DFT results

crystal & space group & case & method & remark & result \\
\hline
isolated h-BN monolayer & - & one impact of a neutral 5 eV H atom, normal impact, line of incidence missing the top B by 0.71 Å and the top N by 0.73 Å, substrate at 0 K, z measured downward from the highest host atom, z < 0 above & r2SCAN molecular dynamics & one trajectory, not a mean & E_kin of the projectile at 14.2 fs 3.27 eV; E_kin of the projectile at 16.7 fs 3.44 eV; E_kin of the projectile at 19.1 fs 3.42 eV \\
α-cristobalite SiO2(101) surface with 4.9 single silanol groups per nm² & - & band of the bend of OH bonded to Si (mixed with the Si-O stretch of OH bonded to Si; motion of the slab's own bonds; the lower in wavenumber of 2 such; 2 modes per cell) at the reacting site before the step O-Hf(C5H5)(OH)2* + H2O → O-Hf(OH)3* + CpH (earlier: HfCp(NMe2)3 binds at O-H and loses NMe2 as HNMe2, then H2O replaces the grafted group's NMe2 with OH, releasing HNMe2 (twice)), cell covering 1.6 square nanometres & r2SCAN+rVV10 & such values missed their lab check in r2SCAN+rVV10 & harmonic wavenumber of the lowest mode in the band 998 cm^-1; harmonic wavenumber of the highest mode in the band 1013 cm^-1 \\
dititanium nitride & P42/mnm, #136 & V_Ti–B complex, B coordinated by 1 N, vacancy formation energy included, B from B2H6 releasing H2, removed Ti referenced to elemental Ti & r2SCAN meta-GGA & not checked against measurements & dissolution energy neglecting zero-point vibrations 4.31 eV; solution energy E_sol including zero-point energy 3.96 eV \\
otherwise clean Si(001)-2×1 with rebonded SB steps & - & reaction Br* + H* → HBr(g) (recombinative desorption) at the two atoms of the upper terrace's last dimer (Si-Br and Ge-H), 4.73 nm² cell & HSE06-D3(BJ)//r2SCAN+rVV10 & not checked against measurements; a structure isn't fully relaxed; the steps were kept buckled, though a level form with spins is lower in some methods & reaction energy, final state = products on the surface before desorption 2.37 eV \\
OH-terminated m-HfO2(001) (7.6 bridging OH nm⁻²) & - & surface O atom (bonded to H and 2 Hf, and to Hf of the adsorbate; donating an H bond to O; 0.5 Å below the adsorbate-free surface's top heavy atom) beside intact adsorbed HfCl4, surface coverage 0.95 nm⁻² & HSE06 ΔSCF on r2SCAN+rVV10 geometries & its lab check passed, but had no case like this; partly dissociated, with a bond stretched by over 18% & O 1s core ionization energy (relative to the vacuum level of the surface with no adsorbate, calibrated using one experimental peak) 536.70 eV; XPS chemical shift of O 1s from the substrate component 1.39 eV \\
non-crystalline Ga-Zn oxide of metal composition Ga:Zn = 1:1 & - & Ga atom (bonded to 5 O; 2.66 Å from the defect) at interstitial H (charge -1; as a hydroxyl; nearest metals Zn at 2.4 Å, Zn at 2.5 Å, Ga at 2.6 Å, Ga at 2.7 Å and Zn at 2.7 Å) & r2SCAN meta-GGA & not checked against measurements; a learned potential made the glass; metals trap two of the electrons; includes a lasting rearrangement of the glass; without the cell's charged background, about 0.2 eV higher per unit of positive charge; with the core hole its sign may differ & initial-state gallium 1s core-electron binding energy minus its mean value in the film without defects -0.33 eV; initial-state gallium 1s core-electron binding energy minus that of the same atom without the defect 0.14 eV \\
bare Au(111) surface & - & ordered monolayer of the thiol C11H24OS (R-SH → RS* + ½ H2, R = 11-hydroxyundecyl) & rev-vdW-DF2 & this kind of calculation missed its lab check; without the metal adatoms that real thiolates bind; without the herringbone reconstruction & surface density that minimises the energy per adsorbed molecule (3.92, 4.58 and 5.49 compared) 4.58 molecules/nm² \\
monoclinic zirconium oxide & - & H_i–Nb_Zr center, charge -1, spin 1/2, about C1 symmetry, nucleus: Zr with 7 O at 2.07 to 2.27 Å, 3.53 Å from the atom with the most spin & HSE06 hybrid DFT & not checked against measurements & C_Q(⁹¹Zr) -18.8 MHz; η_EFG 0.24 \\
4H-SiC & P63mc & Rh on Si's site, 4H polytype, charge -1, spin 1, on the hexagonal site of Si, about Cs symmetry, nucleus: Si with 4 C at 1.84 to 1.90 Å, 3.1 Å from the atom with the most spin, mean of 2 alike & DD-PBE0 on HSE06 geometries & the ground state is unsure & Voronoi spin population of the atom 0.033 electrons \\
amorphous In-Ga-Zn oxide (In:Ga:Zn = 1:4:1) & - & O atom (bonded to 1 In and 3 Ga; 3.99 Å from the defect) at interstitial H (charge -1; as a hydroxyl; nearest metals Zn at 2.4 Å, Ga at 2.5 Å, Zn at 2.6 Å, Ga at 2.6 Å and In at 3.1 Å) & r2SCAN meta-GGA & such values missed their lab check; a learned potential made the glass; metals trap two of the electrons, and in HSE06 such forms are almost never as stable as charge +1; includes a lasting rearrangement of the glass & ¹⁷O QCC (C_Q) -2.30 MHz; quadrupolar asymmetry 0.51 \\
clean W(110) surface & - & one impact of a neutral 35 eV Ar atom, incident perpendicular to a 0 K slab, targeted 0.1 Å from the middle of the widest opening between the top atoms, undeflected path passing 1.57 Å from one top W atom and 1.73 Å from another, depths positive below and negative above the uppermost host atom & r2SCAN molecular dynamics & one trajectory, not a mean & change in potential energy ΔU at t = 1 fs -0.02 eV; change in potential energy ΔU at t = 6 fs 0.05 eV; change in potential energy ΔU at t = 11 fs 0.49 eV; change in potential energy ΔU at t = 16.1 fs 1.89 eV; change in potential energy ΔU at t = 21.3 fs 5.66 eV; change in potential energy ΔU at t = 27.2 fs 16.16 eV \\
gas-phase ion-pair formation e⁻ + MoCl5(OSiMe3) → MoCl5⁻ + OSiMe3⁺ (rearranged) + e⁻ & - & - & B2GP-PLYP-D3(BJ)//ωB97X-D3(BJ) & not checked against measurements & thermodynamic threshold (T = 0 K) 4.95 eV \\